DFT results

Compound; System; Functional; Distance from the Zn atom to its nearest neighbour, As (charge -1) [Å]; Displacement of the Zn atom from the lattice site (charge -1) [Å]
luzonite AlAs₄Ga₃; substitutional Zn on the Ga site, chemically ordered alloy; DD-RSH-CAM; 2.46; 0.00